formula  case  method  shortest bond from adsorbate N to surface Cu [Å]  largest change in N-O bond length on adsorption [Å]
NO/Cu(100), clean surface  non-dissociative adsorption, θ = 0.99 nm⁻²  r²SCAN+rVV10  2.06  0.083